{"compound": "Mg2TiRh3 intermetallic", "space_group": "Cmmm", "method": "r2SCAN meta-GGA", "interband ε_2 at 3 eV": 19, "interband ε_2 at 5 eV": 8.2}
{"compound": "lanthanum palladium telluride (LaPd4Te2)", "space_group": "P4_2/mnm", "method": "r2SCAN meta-GGA", "zz component of the La electric-field-gradient tensor in its principal axis system [×10²¹ V/m²]": 5.79, "η_Q(La)": 0.53, "absolute value of the nuclear quadrupole coupling constant of lanthanum [MHz]": 28.8, "highest La NQR frequency [MHz]": 6.00, "zz component of the Pd electric-field-gradient tensor in its principal axis system [×10²¹ V/m²]": -2.31, "η_Q(Pd)": 0.79}
{"compound": "sodium lithium neptunium chloride (Na2LiNpCl8)", "space_group": "P2/m", "method": "HSE06 hybrid DFT", "calculated band gap E_g [eV]": 1.37}
{"compound": "lithium osmium oxide (Li8OsO6)", "space_group": "P-1", "method": "r2SCAN meta-GGA", "effective electron mass at 5° to the c direction [mₑ]": 8.4, "electron effective mass m_e* (6° off the b-axis) [mₑ]": 26}